First-principles data

According to SCAN, Y<sub>2</sub>Sc<sub>2</sub>BiTe<sub>3</sub> in Cmmm, no. 65 has a theoretical E<sub>gap</sub> of 0.00 eV. According to HSE, Cu<sub>8</sub>GaGe<sub>2</sub> in Immm, no. 71 (lattice parameters set to Ni<sub>8</sub>GaGe<sub>2</sub> values) has a D(E) averaged from about 0.4 eV below to about 0.4 eV above E<sub>F</sub> of 0.204 states/eV per atom. According to DFT-LDA, Sn2N2Se in P63/mmc has a formation energy of -0.06 eV per atom. At the HSE level, NaCd<sub>2</sub>InS<sub>4</sub> in I-42m, no. 121 shows a theoretical E<sub>gap</sub> of 2.55 eV. According to HSE, Cs<sub>2</sub>BiSbO<sub>4</sub> in C2, no. 5 has a m<sub>e</sub>* of 0.92 m_0. At the GGA-PBEsol level, MnCo<sub>3</sub>Al<sub>2</sub>Ga<sub>2</sub> in P4/mmm, no. 123 (ordered P4/mmm structure with 25% unlike-atom pairs) shows a formation energy of -0.41 eV per atom. According to GGA-PBEsol, ThCuNO in P4/nmm, no. 129 (remark: doubtful: the gap is so narrow that the bands may be inverted) has a hole effective mass (harmonic mean over directions) of 0.436 m_0. At the DFT-LDA level, MgSc<sub>2</sub>Ru in P4/mmm, no. 123 shows a compression modulus of 78 GPa. At the GW (G₀W₀@HSE06) level, nitronium nitrate (N<sub>2</sub>O<sub>5</sub>) in P6<sub>3</sub>/mmc, no. 194 (at 2 GPa) shows a theoretical E<sub>gap</sub> of 6.05 eV. According to r2SCAN+rVV10, CoFe<sub>7</sub> in Fm-3m, no. 225 has a magnetic moment per atom of 2.67 μB/atom. At the GGA-PBEsol level, La<sub>2</sub>NiAs in Pnma, no. 62 shows an atomic volume of 23.7 Å^3/atom. According to HSE, Li<sub>2</sub>CuPS<sub>4</sub> in Pc, no. 7 (lattice parameters set to Li<sub>2</sub>CuSbS<sub>4</sub> values) has a theoretical E<sub>gap</sub> of 3.30 eV.